DFT results

hexagonal niobium disilicide in P6222, #180, Ta in solid solution, rich limits set by the pure elements or spontaneous vacancies, ignoring other compounds by PBEsol on r2SCAN geometries (remark: the same calculation in r2SCAN missed its lab check; this route is in doubt) => activation energy for Nb-vacancy-mediated diffusion at equilibrium under Nb-rich conditions, referenced to the most stable site 8.85 eV, equilibrium activation energy for diffusion by the Nb vacancy mechanism, relative to its most stable site (Si-rich limit) 6.87 eV